First-principles data

formula, symmetry, case, theory, remark, result
cleavage of the Si–O bond by aqueous OH⁻ in the Si(OSiH₃)₂F-OSiH₃ cluster model of SiO₂, -, "3 additional explicit water molecules, 1 M etchant, associative mechanism", DLPNO-CCSD(T)/CBS//B3LYP-D4 plus ωB97M-V/SMD solvation, this method missed its lab check, "ΔG(separated reactants → reactant complex) at 25 °C 38.2 kJ mol⁻¹; ΔGIM relative to the sum of the isolated reactants (adduct intermediate, T = 25 °C) -22.0 kJ mol⁻¹; ΔG_TS2 relative to the free reactants (Si-O breaking, T = 25 °C) 31.1 kJ mol⁻¹; Gibbs free energy change from the separated reactants to the product complex at 25 °C -16.5 kJ mol⁻¹"
amorphous Si3N4 with 4.3 NH2 and 4.3 NH per nm², -, "reaction NH2* + OctPO3H2 → C8H18O3P* + NH3 (OctPO3H2 = octylphosphonic acid), 2.33 nm² cell, gas at 10 Pa", transition-state theory on optB88-vdW//r²SCAN+rVV10, r2SCAN+rVV10 missed its lab check on sticking probabilities; its edge-sharing tetrahedra may be unusually reactive; one patch of a glass that a learned potential made; other bonds change too; the slab has a lower form; with estimated vibrations, "decadic logarithm of the reverse reaction rate constant, k in s⁻¹, at 250 °C 4.5"
F-terminated β-Ga₂O₃(010) (11.6 F/nm²), -, "reaction Ga(OiPr)2* + F* → Ga vacancy + GaF(OiPr)2(g) at a top Ga atom (originally bonded to 3 F and 2 O), 1.37 nm² supercell", r²SCAN+rVV10, "not checked against measurements; a state may be metastable; the surface is metastable, as it has a lower form", etch product desorption energy 5.88 eV
"W (110), bare", -, "reaction [S]* + SiH2(NEt2)2 → NEt2* + [S]SiH2(NEt2) (SiH2(NEt2)2 = bis(diethylamino)silane) at a full inhibitor layer of butanethiol (bound by BuSH → C4H9* + S* + ½ H2; 2.7 per nm²), 1.48 nm² surface unit cell, gas-phase pressure of 10 Pa", transition-state theory on rev-vdW-DF2//r²SCAN+rVV10, "not checked against measurements; from a constrained structure, not a true saddle; the final products' energy is unknown; with estimated vibrations", "log10 of the site-normalised net rate (s⁻¹) at 150 °C, parallel reactions not considered -31.1; log10 of the site-normalised net rate (s⁻¹) at 250 °C, parallel reactions not considered -25.9; log10 of the site-normalised net rate (s⁻¹) at 350 °C, parallel reactions not considered -22.3"
gas-phase dissociation TiCl3(OtBu)⁻ → TiCl2(OtBu) + Cl⁻, -, -, ωB97M-V//ωB97X-D3(BJ), not checked against measurements, 0 K dissociation energy 2.63 eV
gaseous CoF(CO), -, name: carbonylfluorocobalt, binary-encounter-Bethe (BEB) theory on Hartree-Fock orbitals with an ωB97M-V threshold, not checked against measurements; Hartree-Fock's electronic state may differ from DFT's, total ionisation cross section σ_ion for 10 eV electrons 0.0408 Å²; total ionisation cross section σ_ion for 12 eV electrons 0.162 Å²; total ionisation cross section σ_ion for 15 eV electrons 0.330 Å²; total ionisation cross section σ_ion for 20 eV electrons 1.18 Å²; total ionisation cross section σ_ion for 30 eV electrons 3.04 Å²; total ionisation cross section σ_ion for 50 eV electrons 5.01 Å²
(101)-oriented alpha-cristobalite SiO₂ with 4.9 Q3 Si-OH surface sites per nm², -, "band of the Si-H stretch of SiH2 bonded to two O (2 modes per cell) at the reacting site after the step O-SiH2I* + H2O → O-SiH2(OH)* + HI (earlier: SiH2I2 binds at O-H and loses I as HI), 1.6 nm² surface cell", PBEsol, such values missed their lab check in r2SCAN+rVV10; the product may have lower forms, intensity-weighted centroid of the harmonic frequencies 2186 cm^-1
a (100) superlattice of rutile TiO2 and SnO2, -, "1 and 1 cation planes in turn, stress-free, space group Cmm2, the ideal rutile cell's axes", PBEsol, not checked against measurements, "cell length a 4.696 Å; lattice constant b 4.696 Å; unit-cell edge length c 3.077 Å; cell volume per formula unit 33.93 Å³; maximum absolute deviation of the lattice angles α, β, γ from 90° 0.5 °"
oxygen vacancy in TiN(001)/amorphous SiO₂/TiN(001) capacitor stack with 1.7 nm⁻² of additional oxygen, -, "interface 2, 1.9 Å from the electrode's outermost plane, site bonded to 1 Si and 1 Ti, 8.6×10¹³ /cm²", r²SCAN, one site in one model; only its sign was checked against measurements, change in the barrier to electrons at the gate electrode (positive when the effective work function goes up) 0.21 eV
amorphous In-Ga oxide (In:Ga = 1:5), -, "O atom (bonded to 3 Ga; 3.94 Å from the defect) at an O vacancy (charge +2; the missing O was bonded to 4 Ga; nearest metals Ga at 2.2 Å, Ga at 2.2 Å, Ga at 2.5 Å, Ga at 2.7 Å and Ga at 3.5 Å)", HSE06 on r²SCAN geometries, such values missed their lab check; a learned potential made the glass, ¹⁷O NMR quadrupolar coupling parameter C_Q 4.66 MHz
rutile TiO2 with 2 Y for Ti and 2 interstitial H in 8 formula units, -, "lowest arrangement found, stress-free, space group Ima2, the ideal rutile cell's axes a ≤ b", PBEsol, not checked against measurements; undoped rutile TiO2 comes out much too soft; includes local shifts around the defects, average polar shift of Ti in the a direction 0.030 Å; mean polar off-centring of titanium along the b axis 0.030 Å; site-averaged Ti polar displacement δc 0.000 Å; point-charge polarization with formal ionic charges 5.1 μC cm⁻²
gas-phase dissociative electron attachment e⁻ + InMe2(OtBu) → InMe(OtBu) + CH3⁻, -, -, ωB97M-V//ωB97X-D3(BJ), not checked against measurements, thermochemical threshold at 0 K 2.62 eV
wurtzite-structure AlN containing 16.7 at.% zinc and 16.7 at.% hafnium relative to total cations, -, "(0001) film, in-plane biaxial strain -1%, a single quasi-random Al₃₂Zn₈Hf₈N₄₈ configuration", r²SCAN+rVV10, -, average effective coordination number of Al 3.9; mean interatomic distance from Al to its bonded neighbors 1.890 Å; average effective coordination number of Zn 3.9; mean interatomic distance from Zn to its bonded neighbors 2.026 Å; average effective coordination number of Hf 4.0; mean interatomic distance from Hf to its bonded neighbors 2.035 Å
CH₂NH* → CH₂N* + H* on the Si-terminated NiSi₂(111) surface, -, -, harmonic transition-state theory on optB88-vdW//rev-vdW-DF2, the same calculation in rev-vdW-DF2 missed its lab check on barriers, log10 k_fwd (s⁻¹) at 200 °C 2.4; log10 k_fwd (s⁻¹) at 300 °C 4.2; log10 k_fwd (s⁻¹) at 400 °C 5.5; log10 of the backward rate constant in site⁻¹ s⁻¹ at 300 °C and unit coverages 4.2; log10 of the reactive sticking coefficient at 300 °C -1.1
the gas-phase dissociative ionization e⁻ + ReO2F3 → ReO2F2⁺ + F + 2 e⁻, -, -, ωB97M-V//ωB97X-D3(BJ), not checked against measurements, thermochemical threshold at 0 K 13.45 eV
gas-phase reaction e + AlCl → Cl⁺ + Al + 2e, -, -, CCSD(T)//ωB97X-D3(BJ), not checked against measurements, thermochemical threshold at 0 K 18.07 eV
MgO, Fm-3m, "Ag on Mg's site, charge -1", r²SCAN, -, diagonal element of the isotropic on-site force-constant matrix of Ag 9.1 eV/Å²
"Si(100)-(2×1), with one H on each dimer atom", -, "reaction Si-H* + Si2H6 → Si-SiH3* + SiH4, 1.18 nm² cell, gas at 10 Pa", transition-state theory on ωB97M-V//r²SCAN+rVV10, r2SCAN+rVV10 missed its lab check on sticking probabilities, "log10 of the site-normalised net rate (s⁻¹) at 150 °C, parallel reactions not considered -24.7; log10 of the site-normalised net rate (s⁻¹) at 250 °C, parallel reactions not considered -19.8; log10 of the site-normalised net rate (s⁻¹) at 350 °C, parallel reactions not considered -16.4; log10 of the site-normalised net rate (s⁻¹) at 450 °C, parallel reactions not considered -14.0"
amorphous gallium-zinc oxide (1:1 Ga:Zn), -, "Zn atom (bonded to 4 O at 1.87 to 2.07 Å), melt-quench model no. 2, without defects", LAK on r²SCAN geometries, such values missed their lab check; a learned potential made the glass, C_Q(⁶⁷Zn) -23.1 MHz
t-ZrO₂ (space group P42/nmc) co-doped with 12.5% Y and 6.25% Ti on cation sites plus 3.12% compensating V_O per O site, -, "σ = 0, single SQS configuration, Zr₂₆Y₄Ti₂O₆₂", HSE06 on r²SCAN+rVV10 geometries, not checked against measurements; the polar phase is strongly distorted, "highest occupied energy level vs. that of the polar Pca2_1 polymorph, aligned on the anions -0.12 eV; conduction-band-minimum shift from the polar Pca21 phase's value, anion-aligned 0.32 eV"
"Cl–Hg pair (neutral atoms, isolated)", -, "lowest electronic state found, head-on collision, vs. center-of-mass energy", scalar-relativistic Hartree-Fock, not checked against measurements, distance of closest approach at 1000 eV 0.616 Å; distance of closest approach at 3000 eV 0.4311 Å
GaN/SiO₂ heterostructure formed on the polar surfaces of GaN, -, N atom (bonded to 4 Ga at 1.89 to 2.05 Å; 4.7 Å from the defect's centre; 1.2 Å into the GaN from the interface at the N face (000-1) of GaN) at an N vacancy (charge +3; 5.9 Å into the GaN from the interface at the N face (000-1) of GaN) in a stack, HSE06 ΔSCF, atoms' shifts narrowly missed their lab check; one small model of the interface; not converged with the cell's size, N 1s XPS chemical shift relative to the average binding energy inside defect-free GaN 0.41 eV
polar orthorhombic (Pca21) ZrO2 with Y on 6.25% of the cation sites and compensating vacancies on 1.56% of the O sites, -, "(001) film at -2% biaxial strain, one quasi-random Zr30Y2O63 cell", PBEsol, not checked against measurements, computed energy gap (counting any defect levels) 3.3 eV
gaseous SiMe2(NHMe), -, name: dimethyl(methylamido)silicon, ωB97X-D3(BJ), -, Si partial atomic charge (Hirshfeld) 0.26 e; charge per CH3 ligand (Hirshfeld) -0.09 e; Hirshfeld charge on the methylamido ligand -0.09 e; Hirshfeld Nα − Nβ for the Si atom 0.69; Hirshfeld spin population of each methyl group bound to the central atom 0.09; Hirshfeld spin population on the methylamido ligand 0.14
hydroxylated monoclinic ZrO₂(1̄11) with 4.5 bridging OH/nm², -, "reaction O-H* + (O)2Zr(C5H5)(NMe2)* → (O)3Zr(C5H5)* + HNMe2 (later ligand exchange; following O-H* + ZrCp(NMe2)3 → O-Zr(C5H5)(NMe2)2* + HNMe2 and then O-H* + O-Zr(C5H5)(NMe2)2* → (O)2Zr(C5H5)(NMe2)* + HNMe2; the grafted Zr is bonded to three O of the surface), 1.33 nm² supercell", rev-vdW-DF2//r²SCAN+rVV10, not checked against measurements, "net reaction energy to the desorbed, separated products 1.23 eV; reaction energy with products still adsorbed 0.33 eV; energy required to desorb the gaseous product 0.90 eV"
one W atom on free-standing monolayer 1H-WS2 with O in place of one S of the upper face, -, at the transition state for passing through, r²SCAN+rVV10, -, height relative to the layer mid-plane (negative below) -0.52 Å; W Bader charge 1.22 e; Hirshfeld magnetic moment of W 0.00 μB; total spin moment M_tot 0 μB; minimum W–O distance 2.03 Å; minimum W–S distance 2.27 Å
Br in place of one Ru atom in the top plane of the stepped Ru(10-15) surface, -, Br relaxes off the site, rev-vdW-DF2, -, height of the bromine atom over the uppermost atoms of the pristine surface 1.54 Å; off-centre displacement of the bromine atom 2.16 Å; r(Br–nearest Ru) 2.51 Å; Bader charge of the bromine atom -0.36 e; Δr_max (host atoms) 0.10 Å
gas-phase dissociation InH3(PH3)⁺ (in loosely held pieces) → InH2(PH3) + H⁺, -, -, ωB97M-V//ωB97X-D3(BJ), not checked against measurements, 0 K dissociation energy 9.13 eV
bare W(110) vs. a-SiO₂ (4.1 OH/nm²), -, "initial uptake of trichloro(cyclopentadienyl)hafnium after the inhibitor acetylacetone (enol) (100 Pa; a layer with a one-molecule gap in each cell wherever it stays), p_precursor = 10 Pa", transition-state theory on r²SCAN+rVV10 (no better than guessing on published processes), "this method missed its lab check on sticking probabilities; first steps on ideal surfaces, not a film's selectivity; one patch of a glass that a learned potential made; the slab has a lower form; this approach missed its lab check on selectivity; uptake on SiO2 may be too low; uptake on W(110) may be too high", base-10 logarithm of the uptake rate on W(110) relative to SiO₂ at 150 °C 1.2; base-10 logarithm of the uptake rate on W(110) relative to SiO₂ at 250 °C 2.2; base-10 logarithm of the uptake rate on W(110) relative to SiO₂ at 350 °C 2.8
gas-phase ion-pair formation e⁻ + Si(nPr)F2 → SiF2⁻ + nPr⁺ (rearranged) + e⁻, -, -, CCSD(T)//ωB97X-D3(BJ), not checked against measurements, thermochemical threshold at 0 K 8.64 eV
one Pd atom on free-standing monolayer h-BN with a single N vacancy, -, where it lands from below, r²SCAN+rVV10, -, Pd Bader charge -0.81 e; Hirshfeld magnetic moment of Pd 0.54 μB; total spin moment M_tot 1 μB; minimum Pd–B distance 2.01 Å
the reaction cyclo[CH(SiCl)CHCHCHCH]* → cyclo[CH(Si)CHCHCHCH]* + Cl* on Co/Si-terminated CoSi(100), -, -, harmonic transition-state theory on rev-vdW-DF2, this method missed its lab check on barriers; the saddle has no imaginary mode on a rigid slab; the saddle is mainly another motion than the bond's breaking, log10 k_fwd (s⁻¹) at 200 °C 7.6; log10 k_fwd (s⁻¹) at 300 °C 8.5; log10 k_fwd (s⁻¹) at 400 °C 9.2; log10 of the backward rate constant in site⁻¹ s⁻¹ at 300 °C and unit coverages 11.3